First-principles data

- GaN, lithium-cadmium pair (Li(i)–Cd(Ga)), charge +1, spin 1/2, about Cs symmetry, nucleus: Ga with 4 N at 1.94 Å, 1.94 Å from the atom with the most spin, mean of 2 alike: r2SCAN on HSE06 geometries (remark: the isotropic part lacks core polarization; in a test radical the isotropic part was over 25% off the all-electron value) ⁶⁹Ga isotropic hyperfine coupling -71.1 MHz, ⁶⁹Ga anisotropic hyperfine parameter b (A∥ = a + 2b) 2.20 MHz